bare (110) face of RuAl, surface Ru atom (bonded to 6 Al and 4 Ru, and to Br of the adsorbate; 0.1 Å above the adsorbate-free surface's top heavy atom; one of 4 alike) beside intact adsorbed TiBr4, θ = 1.00 nm⁻² by PBEsol ΔSCF on r²SCAN+rVV10 geometries (remark: its lab check passed, but had no case like this; partly dissociated, with a bond stretched by over 18%; at best metastable, as a reacted form is lower) => ruthenium 3d5/2 core-electron binding energy shift (ΔCEBE) from the same level in the substrate -0.02 eV